Computed values

| Compound | Symmetry | Method | Remark | Result |
|---|---|---|---|---|
| Nb₃MoTe₆OF₂₃ | P1 | r2SCAN+rVV10 | - | ρ 4.39 g/cm^3; signed distance to the hull of all other phases (positive above) 15 meV/atom; cohesive energy per atom 4.47 eV per atom |
| AgHf₃Ti₈S₁₆ | P3̄m1 | r²SCAN | - | theoretical E_gap 0.00 eV |
| Co5ZnB2 | I4/mcm | r²SCAN | the magnetic order is undecided | magnetic moment per atom 0.71 μB/atom |
| Cs₂ThCl₄F₂(111̄) surface | C2/m | r2SCAN+rVV10 | - | γ_surf 0.24 J/m² |